DFT results

| crystal | case | functional | remark | mean Cl-Ge ICOHP for added Cl bonded to 1 Ge [eV] | mean ICOBI per Cl–Ge bond, added Cl with 1 Ge neighbors |
|---|---|---|---|---|---|
| clean rutile GeO2(110) surface after O → 2 Cl exchange at 5.6 O sites per nm² | surface area of 1.07 nm² per cell | r2SCAN+rVV10 | a rebuilt layer, which a real surface needn't reach; from a provisional projection; sensitive to the slab's thickness | -7.12 | 0.90 |